| Compound | Space group | Theory | Heat of formation [eV atom⁻¹] |
|---|---|---|---|
| MgCd5Se3Te3 | P3m1 | r2SCAN+SOC | -0.74 |
| C₂Hf₂NZr | #156 | GGA-PBEsol | -1.38 |